Calculated properties

Q: What does r²SCAN give for monoclinic CoHMnO4 (Pm)?
A: The density is 5.39 g/cm³, the energy above competing phases is 30 meV/atom and the cohesive energy is 4.64 eV/atom.

Task: estimate the r²SCAN result for Li2MnF6 (P6222).
Answer: density 1.38 g/cm³, energy above competing phases 125 meV/atom and cohesive energy 4.14 eV/atom

Q: What does PBE give for orthorhombic Cs3K2NaTe3 (Amm2)?
A: The density is 3.61 g/cm³, the energy above competing phases is 28 meV/atom and the cohesive energy is 2.37 eV/atom.

Q: What does r²SCAN give for hexagonal CGaV2 (P63/mmc)?
A: The density is 6.48 g/cm³, the energy above competing phases is -59 meV/atom, the cohesive energy is 5.54 eV/atom and the states at Fermi level is 0.58 per eV per atom.
Measurements on CGaV2 (P63/mmc) find a density of 6.39 g/cm³ (theoretical density from lattice parameters).